First-principles data

ZnSr₂Se₂F₂ (P-4m2) | PBEsol | lowest zone-center optical phonon frequency (negative if imaginary) 78.81 cm^-1 | direction-averaged optical dielectric constant 4.990 | directionally averaged long-wavelength refractive index 2.234
Zr₂N (zirconium nitride) (P-31m) | HSE06 | calculated band gap 0.0 eV
B19 NiTi | r2SCAN | formation energy per atom -0.4 eV/atom; vs observed: NiTi (phase not stated): formation enthalpy -0.3448 eV/atom (298 K)
ordered Cd₀.₂₅Mg₀.₇₅S (Pmm2) | revTPSS | volume 24 Å³/atom
In₄ZnP₄S (R3m) | LDA (remark: doubtful: it includes the strain energy of another functional's geometry) | formation energy per atom -0.3 eV/atom
CdHg3Zn2Se6 (P3m1) | PBEsol | K_0 54 GPa
In2Ga2AlP5 (Imm2) | r2SCAN | lattice parameter a 3.979 Å | lattice constant b 19.98 Å | unit cell dimension c 5.632 Å | mass density 4.087 g/cm^3 | mean distance to the closest neighbouring atom 2.396 Å
Zn₇S₃Te₄ (Imm2) | BLYP (remark: doubtful: it includes the strain energy of another functional's geometry) | formation energy per atom -0.6 eV/atom